First-principles data

the intermediate in the aqueous oxidation of the Si-Si bond of SiH2F-SiH3 (a cluster model of silicon) by H2O2 (3 further explicit waters, etchant at 1 mol/L, multistep oxidation; at this point: adduct) was studied in ωB97M-V/SMD//B3LYP-D4, where its Wiberg bond index (WBI) for the Si-Si bond to the departing group equals 0.93, its q$_{IAO}$(central Si) equals 0.92 e, its intrinsic atomic orbital (IAO) charge of the departing silicon equals 0.31 e and its WBI of the newly formed Si–O bond equals 0.40.
Within r²SCAN+rVV10, a surface Ru atom (bonded to 9 Ru, and to Cl of the adsorbate; 1.2 Å below the adsorbate-free surface's top heavy atom) beside intact adsorbed SiH3Cl on Ru(0001), with a quarter layer of O in hcp hollows (2×2) (coverage 0.99 per nm²) (remark: at best metastable, as a reacted form is lower) is found to have a smallest bond length d(Ru–Ru) of 2.58 Å, a d$_{max}$(Ru–Ru) of 2.72 Å and a length of the Ru-Cl bond to the adsorbed species of 2.57 Å.
The (F$_{\mathrm{O}}$ + V$_{\mathrm{O}}$) complex in bixbyite In$_2$O$_3$ (charge +1, atom: F with 4 In at 2.21 to 2.52 Å and 5 O at 2.72 to 2.84 Å, part of the defect) was studied in HSE06 ΔSCF on r²SCAN geometries (remark: such values missed their lab check, which had only other elements), where its F 1s core-level binding energy shift relative to substitutional F on the O site in charge state +1 equals -0.32 eV.
Within r²SCAN+rVV10, one CH4 molecule in low-density amorphous SiO$_2$ (bottleneck of one cell, ring = 10 Si + 10 O, d(bottleneck center–nearest atom) = 2.07 Å in the unperturbed host, guest–host d$_{min}$ = 2.31 Å for H···O) (remark: the glass is a bond-switching model) is found to have a hop distance over the barrier of 4.1 Å, a maximum net displacement of a glass atom in the jump over the barrier of 1.3 Å, an activation energy for that single hop out of the shallower well (coarser computational settings) of 0.52 eV and a diffusion barrier of that individual hop from its more stable site, with coarser settings of 0.69 eV.
Within PBEsol on HSE06 geometries, Re on Si's site in diamond cubic Si (Fd-3m) (charge 0, spin 1/2, about D2d symmetry, nucleus: Si with 4 Si at 2.35 to 2.36 Å, 4.52 Å from the atom with the most spin, mean of 4 alike) (remark: another electronic state than HSE06's; not a gapped ground state in this method; the isotropic part lacks core polarization) is found to have a ²⁹Si Fermi contact term of 0.10 MHz and an axial component b of the ²⁹Si hyperfine tensor (A∥ = a + 2b) of 0.07 MHz.
Within rev-vdW-DF2//r²SCAN+rVV10, the reaction Hf(acac)* + F* + Hacac(g) → Hf(acac)2* + HF(g) at a top Hf atom (originally bonded to 5 F and 1 O) on a-HfO$_2$ with 6.7 F/nm² (surface area of 1.19 nm² per cell) (remark: not checked against measurements; a state may be metastable; crowded by its periodic images; one patch of a glass that a learned potential made; the surface is metastable, as it has a lower form) is found to have a reaction energy of the ligand's uptake of 0.04 eV.
Within r²SCAN-D4/SMD//B3LYP-D4, H$_3$PO$_4$-induced Si–H bond breaking in the silicon model cluster Si(SiH$_3$)$_3$–H in water (direct reaction in 1 M etchant without forming an adduct, 3 extra explicit solvent waters) (remark: this method missed its lab check; the change with temperature is unreliable) is found to have a log10 of the reaction rate per bond in 1/s from the Eyring equation at 80 °C with 1 M etchant of -4.6 and a log10 of the reaction rate per bond in 1/s from the Eyring equation at 160 °C with 1 M etchant of -2.9.
Within HSE, C on N's site next to O on N's site in beta-Si3N4 (P63/m) (in its lowest form at each charge) (remark: the pair may not be bound; the supercell may bias an open shell's anisotropy; not checked against measurements) is found to have an algebraically smallest eigenvalue of P$_{ij}$, the elastic dipole tensor, in the +1 charge state with E$_F$ at the valence-band edge (positive if the crystal expands) of 2.0 eV, an intermediate principal double-force moment of the defect (elastic dipole, positive = expansive), charge +1, Fermi level at the top of the valence band of 5.1 eV and a highest elastic dipole principal value for the defect with charge +1, Fermi level at the top of the valence band (expansion positive) of 5.7 eV.
An O atom (bonded to 1 In, 1 Ga and 2 Zn; 3.18 Å from the defect) at an O vacancy holding one H (charge +1; as H on metal; the missing O was bonded to 3 In and 1 Ga; nearest metals Ga at 1.8 Å, In at 2.2 Å, In at 2.3 Å, In at 2.3 Å and In at 3.4 Å) in non-crystalline In–Ga–Zn oxide with [In]:[Ga]:[Zn] = 5:1:3 was studied in HSE06 on r²SCAN geometries (remark: such values missed their lab check; a learned potential made the glass), where its ¹⁷O quadrupolar coupling constant C_Q equals 3.28 MHz.
the gas-phase reaction CH3NH2 → CH2NH + H2 was studied in transition-state theory on CCSD(T)//PBE0-D3(BJ) with Lindemann falloff (remark: the same calculation in ωB97M-V missed its lab check on main-group rates), where its log10 of the rate constant in s⁻¹ at 300 °C in 100 Pa of N$_2$ equals -26.3.
Within r²SCAN+rVV10, a top Ga atom (originally bonded to 3 O) carrying 1 acnac (the surface has 1 H on its O atoms; acnac = 4-iminopent-2-en-2-olate) on clean β-Ga$_2$O$_3$(010) (surface area of 1.37 nm² per cell) (remark: the surface is metastable, as it has a lower form) is found to have an atoms-in-molecules (AIM) Bader charge of Ga of 1.94 e, an overall QTAIM (Bader) charge of the ligands of -0.57 e, an outward shift of the Ga atom of 0.47 Å, a shortest gallium–surface bond length of 1.80 Å and a number of surface bonds retained by the Ga atom of 3.
Cr on W's site in W (Im-3m) was studied in r²SCAN, where its relaxation volume in a 216-site supercell equals -3.9 Å3, its shortest defect–W distance equals 2.72 Å and its Q$_{Bader}$(Cr), defect atom equals 0.40 e.